Simulation summary

PBEsol gives Co2Pd2Fe3 [I4mm] a ρ of 9.683 g/cm³, a mean nearest-neighbour distance of 2.453 Å, a lattice parameter a of 2.749 Å, a lattice parameter c of 22.61 Å and an average Fe-site bond length (12 nearest neighbors) of 2.574 Å.
PBEsol predicts that monoclinic ordered Cs0.75Na0.25O2 [C2/m, monoclinic] has a ρ of 3.848 g/cm³, a mean nearest-neighbour distance of 1.814 Å, a lattice parameter a of 14.08 Å, a b-axis length of 4.443 Å, a lattice parameter c of 7.677 Å and an interaxial angle β in the conventional cell of 98.92 deg.
PBEsol gives tetragonal AuPbSeF [P4/nmm, tetragonal] a ρ of 10.73 g/cm³, a mean nearest-neighbour distance of 2.665 Å, a lattice parameter a of 4.040 Å, a lattice parameter c of 9.518 Å and an average Au-site bond length (8 nearest neighbors) of 2.826 Å.
r2SCAN gives rhombohedral FeZnGe2O6 [R3, rhombohedral] a ρ of 6.012 g/cm³, a mean nearest-neighbour distance of 1.905 Å, a lattice parameter a of 4.983 Å, a lattice parameter c of 13.96 Å and an average Ge-site bond length (6 nearest neighbors) of 1.910 Å.
r2SCAN predicts that cubic Ba2MnTaO6 [Fm-3m, cubic] has a ρ of 7.559 g/cm³, a mean nearest-neighbour distance of 2.179 Å, a lattice parameter a of 8.108 Å and an average Mn-site bond length (6 nearest neighbors) of 2.054 Å.
PBEsol gives monoclinic RbCoSe2 [C2/c, monoclinic] a ρ of 4.784 g/cm³, a mean nearest-neighbour distance of 2.551 Å, a lattice parameter a of 7.223 Å, a b-axis length of 11.53 Å, a lattice parameter c of 5.446 Å and an interaxial angle β in the conventional cell of 112.2 deg.
r2SCAN gives orthorhombic Zr2NbNi4Si4 [Imm2, orthorhombic] a ρ of 6.810 g/cm³, a mean nearest-neighbour distance of 2.421 Å, a lattice parameter a of 3.793 Å, a b-axis length of 6.363 Å, a lattice parameter c of 12.57 Å and an average Nb-site bond length (12 nearest neighbors) of 2.756 Å.
r2SCAN gives monoclinic Ca2Hf2ZrO8 [C2/m, monoclinic] a ρ of 5.928 g/cm³, a mean nearest-neighbour distance of 2.106 Å, a lattice parameter a of 11.32 Å, a b-axis length of 6.431 Å, a lattice parameter c of 5.415 Å and an interaxial angle β in the conventional cell of 111.1 deg.
r2SCAN gives orthorhombic ordered Co2Si0.5Ge0.5 [Pmn21, orthorhombic] a ρ of 8.540 g/cm³, a mean nearest-neighbour distance of 2.323 Å, a lattice parameter a of 3.754 Å, a b-axis length of 4.937 Å, a lattice parameter c of 7.060 Å and an average Co-site bond length (13 nearest neighbors) of 2.539 Å.
r2SCAN gives hexagonal Ni2SnCuIn2 [P-6m2, hexagonal] a ρ of 8.499 g/cm³, a mean nearest-neighbour distance of 2.623 Å, a lattice parameter a of 4.581 Å, a lattice parameter c of 5.690 Å and an average Sn-site bond length (11 nearest neighbors) of 2.912 Å.
r2SCAN gives tetragonal V3MoC4 [I4/mmm, tetragonal] a ρ of 6.620 g/cm³, a mean nearest-neighbour distance of 2.089 Å, a lattice parameter a of 4.211 Å and a lattice parameter c of 16.80 Å.
r2SCAN predicts that hexagonal Zr4InCdC2 [P-6m2, hexagonal] has a ρ of 6.944 g/cm³, a mean nearest-neighbour distance of 2.524 Å, a lattice parameter a of 3.349 Å, a lattice parameter c of 15.17 Å and an average In-site bond length (12 nearest neighbors) of 3.265 Å.
r2SCAN predicts that SrCaP4 [C2] has a ρ of 3.101 g/cm³, a mean nearest-neighbour distance of 2.437 Å, a lattice parameter a of 6.740 Å, a b-axis length of 5.487 Å, a lattice parameter c of 7.606 Å and an interaxial angle β in the conventional cell of 106.7 deg.
r2SCAN gives monoclinic Ti6AlGa2N3 [C2/m, monoclinic] a ρ of 5.274 g/cm³, a mean nearest-neighbour distance of 2.257 Å, a lattice parameter a of 5.166 Å, a b-axis length of 8.948 Å, a lattice parameter c of 6.967 Å and an interaxial angle β in the conventional cell of 104.3 deg.
r2SCAN predicts that BaSrCa2P2O [I4mm] has a ρ of 3.670 g/cm³, a mean nearest-neighbour distance of 2.671 Å, a lattice parameter a of 4.613 Å, a lattice parameter c of 16.29 Å and an average P-site bond length (9 nearest neighbors) of 3.228 Å.
r2SCAN+D3(BJ) gives trigonal ScHBrI [P3m1, trigonal] a ρ of 4.875 g/cm³, a mean nearest-neighbour distance of 2.499 Å, a lattice parameter a of 3.703 Å, a lattice parameter c of 29.00 Å and an average Sc-site bond length (3 nearest neighbors) of 2.139 Å.
r2SCAN predicts that cubic LaCu5 [F-43m, cubic] has a ρ of 8.327 g/cm³, a mean nearest-neighbour distance of 2.637 Å, a lattice parameter a of 7.142 Å and a mean distance between the Cu site and its first-shell neighbors of 2.711 Å.
PBEsol predicts that Fe2Pt2CoNi2 [C2/m] has a ρ of 13.24 g/cm³, a mean nearest-neighbour distance of 2.531 Å, a lattice parameter a of 8.155 Å, a b-axis length of 3.647 Å, a lattice parameter c of 5.772 Å and an interaxial angle β in the conventional cell of 97.77 deg.
PBEsol gives Au8Zn2Tl [C2/m] a ρ of 16.44 g/cm³, a mean nearest-neighbour distance of 2.671 Å, a lattice parameter a of 18.31 Å, a b-axis length of 3.117 Å, a lattice parameter c of 7.305 Å and an interaxial angle β in the conventional cell of 112.3 deg.
r2SCAN gives rhombohedral Na2MnTeO6 [R3, rhombohedral] (spins alternating (10-11) planes) a ρ of 4.532 g/cm³ and a mean nearest-neighbour distance of 1.984 Å.
r2SCAN gives hexagonal VPt3 [P63/mmc, hexagonal] a ρ of 17.93 g/cm³, a mean nearest-neighbour distance of 2.716 Å, a lattice parameter a of 5.503 Å, a lattice parameter c of 4.492 Å and an average Pt-site bond length (12 nearest neighbors) of 2.754 Å.
r2SCAN gives rhombohedral LuSc3Ru6Ni2 [R3m, rhombohedral] a ρ of 9.075 g/cm³, a mean nearest-neighbour distance of 2.692 Å, a lattice parameter a of 5.114 Å, a lattice parameter c of 25.05 Å and an average Lu-site bond length (16 nearest neighbors) of 3.042 Å.
r2SCAN+D3(BJ) gives Hg4Se3S [Cm] a ρ of 8.294 g/cm³, a mean nearest-neighbour distance of 2.463 Å, a lattice parameter a of 8.835 Å, a b-axis length of 13.10 Å, a lattice parameter c of 8.620 Å and an interaxial angle β in the conventional cell of 120.7 deg.
Experiment gives ZnTe (zincblende, F-43m) a density of 5.64 g/cm³. PBEsol predicts that hexagonal zinc telluride [P63/mmc, hexagonal] (started as Cmcm) has a ρ of 5.752 g/cm³, a mean nearest-neighbour distance of 2.581 Å, a lattice parameter a of 4.471 Å, a lattice parameter c of 6.437 Å and a shortest Zn–X distance (X any atom) of 2.581 Å.